First-principles data

PdLiH3 (R-3c, No. 167), spin-orbit: if heavy; DFT (r2SCAN); logarithmic mean energy of the phonons that couple in r2SCAN, with any correction for spin-orbit coupling: 54.9 meV; London penetration depth without defects in r2SCAN, with any correction for spin-orbit coupling: 36 nm; coherence length without defects in r2SCAN, with any correction for spin-orbit coupling: 242 nm; spread of the superconducting gap over the Fermi surface in r2SCAN, with any correction for spin-orbit coupling: 52 %; product of λ and the phonons' mean square energy in r2SCAN, with any correction for spin-orbit coupling: 5259 meV²
Co3FeSi8 (Pm-3m, No. 221), spin-orbit: if heavy; DFT (r2SCAN); logarithmic mean energy of the phonons that couple in r2SCAN, with any correction for spin-orbit coupling: 23.1 meV; London penetration depth without defects in r2SCAN, with any correction for spin-orbit coupling: 44 nm; coherence length without defects in r2SCAN, with any correction for spin-orbit coupling: 87 nm; spread of the superconducting gap over the Fermi surface in r2SCAN, with any correction for spin-orbit coupling: 44 %; product of λ and the phonons' mean square energy in r2SCAN, with any correction for spin-orbit coupling: 575 meV²
NaC6 (P2/m, No. 10), spin-orbit: if heavy; DFT (r2SCAN); logarithmic mean energy of the phonons that couple in r2SCAN, with any correction for spin-orbit coupling: 49.8 meV; London penetration depth without defects in r2SCAN, with any correction for spin-orbit coupling: 53 nm; coherence length without defects in r2SCAN, with any correction for spin-orbit coupling: 12 nm; spread of the superconducting gap over the Fermi surface in r2SCAN, with any correction for spin-orbit coupling: 62 %; product of λ and the phonons' mean square energy in r2SCAN, with any correction for spin-orbit coupling: 8708 meV²
GaCoV6 (Pm-3, No. 200), spin-orbit: if heavy; DFT (r2SCAN); logarithmic mean energy of the phonons that couple in r2SCAN, with any correction for spin-orbit coupling: 23.4 meV; London penetration depth without defects in r2SCAN, with any correction for spin-orbit coupling: 95 nm; coherence length without defects: 5 nm; spread of the superconducting gap over the Fermi surface in r2SCAN, with any correction for spin-orbit coupling: 25 %; product of λ and the phonons' mean square energy in r2SCAN, with any correction for spin-orbit coupling: 741 meV²